r²SCAN+rVV10 predicts that a free-standing SnO₂(110) thin film (rutile, P42/mnm, 6 cation layers) (2×1 cell, bare, doped with 2 N for O and 1 O vacancy per 43 Å² cell, dopants in the middle layers) (remark: not checked against measurements; the k-mesh can miss a band edge) has a higher of the two faces' vacuum levels minus the valence band edge energy of 7.59 eV, an ionization potential (IP) at the face with the lower vacuum level of 7.55 eV, an electron affinity χ on the side with the higher vacuum level of 6.60 eV, an E_vac − E_CBM on the side where the vacuum level is lower of 6.57 eV and a theoretical VBM–CBM gap (counting any surface states) of 0.98 eV.

PBEsol ΔSCF on r²SCAN+rVV10 geometries predicts that a Ga atom (in C2H4Ga; bonded to 2 C, and to 2 O of the surface) of the adsorbed product of the step O-GaEt2* → O-Ga(CH2CH2)* + C2H6 (earlier: GaEt3 binds at O-H and loses Et as C2H6) on α-cristobalite SiO₂(101) surface with 4.9 single silanol groups per nm² (surface coverage 0.61 nm⁻²) (remark: not checked against measurements; the product may have lower forms) has a ΔEB Ga 2p3/2 relative to GaEt3 in the gas phase, Ga with 3 C neighbours of 0.35 eV.

RPBE//r²SCAN+rVV10 predicts that the reaction Mg* + 2 F* + SiCl4(g) → Mg vacancy + MgFCl(g) + SiFCl3(g) at a top Mg atom (originally bonded to 3 O and 3 F) on fluorinated MgO(111), with 13.1 F per nm² (1.22 nm² cell) (remark: r2SCAN+rVV10 missed its lab check on which materials etch) has an energy change of the overall reaction per etched atom of 4.46 eV.

LAK on r²SCAN geometries predicts that a Ga atom (bonded to 4 O at 1.79 to 1.87 Å) in amorphous gallium-zinc oxide (1:1 Ga:Zn) (pristine, quenched model 8) (remark: such values missed their lab check; a learned potential made the glass) has a NQCC C_Q for Ga-71 of 14.5 MHz.